DFT results

Task: estimate the BEEF-vdW result for a Fe-for-Mo substitution (next to 6 Mo, 4 Nb and 4 Ti) in Ti2NbMo3 [C2] (1 out of 12) (remark: doubtful: it includes the strain energy of another functional's geometry).
Answer: substitution energy E_sub 0.30 eV

Task: estimate the DFT-LDA result for a Ni-for-Al substitution (next to 10 Al) in LaMnAl11 [P-1] (1 out of 22).
Answer: average DOS within approximately ±0.4 eV of the Fermi level 0.447 states/eV per atom

Task: estimate the DFT (PBEsol) result for a neutral K vacancy (10-fold site) in K4W2OCl10 [I4/mmm] (34-atom cell, from the pure elements).
Answer: ΔE_f 2.47 eV

Q: What does HSE06 hybrid DFT give for the (10-11) surface of Li2CaAg2P2 [R-3m] (10.9 Å film) (remark: doubtful: it includes the strain energy of another functional's geometry)?
A: The surface energy per unit area is 0.92 J m-2.

Task: estimate the DFT (PBEsol) result for a Ni-for-Cu substitution in NaCuTiS3 [Pnma] (1 out of 8) (remark: doubtful).
Answer: cell spin magnetic moment 0.115 μ_B and highest spin moment of any atom 0.070 μ_B

Q: What does r2SCAN meta-GGA give for NbMnRuGa [F-43m]?
A: The average DOS within approximately ±0.4 eV of the Fermi level is 0.672 states/eV per atom, the spin polarization near the Fermi level is -90.00 % and the highest spin moment of any atom is 1.313 μ_B.

Q: What does HSEsol give for Sn substituting for Si (site 3 of 3) in Pd4GeSi3 [Pm] (1 in 12)?
A: The average DOS within approximately ±0.4 eV of the Fermi level is 0.226 states/eV per atom.

Q: What does r2SCAN meta-GGA give for Zr substituting for Ca in BaCaZnIn [F-43m] (1 in 8) (remark: doubtful)?
A: The substitution energy E_sub is 1.08 eV.